Simulation summary

When an O atom (bonded to 3 In; 3.60 Å from the defect) at interstitial H (charge -1; as a hydroxyl; nearest metals Ga at 2.4 Å, In at 2.7 Å, Ga at 2.7 Å, In at 2.9 Å and Ga at 3.2 Å) in amorphous InGaZnO4 (cooled at 3 K/ps) is calculated with HSE06 on r2SCAN geometries (remark: such values missed their lab check; a learned potential made the glass; it may ionize in a larger cell; metals trap two of the electrons, and in HSE06 such forms are almost never as stable as charge +1), the NQCC C_Q for ¹⁷O is 5.55 MHz. We ran HSE06 on r2SCAN geometries on an O atom (neighbours Ga at 1.88 Å (which has 4 O), In at 2.10 Å (5 O), In at 2.11 Å (4 O); 2.62 Å from the defect) at an O vacancy (charge 0; the missing O was bonded to 4 In; nearest metals In at 1.7 Å, In at 1.9 Å, In at 2.4 Å, In at 2.7 Å and In at 3.5 Å) in amorphous In-Ga-Zn oxide (In:Ga:Zn = 4:1:1) (remark: such values missed their lab check; a learned potential made the glass) and found that its NQCC C_Q for ¹⁷O is 2.64 MHz and its asymmetry ηQ of the quadrupole coupling tensor is 0.24.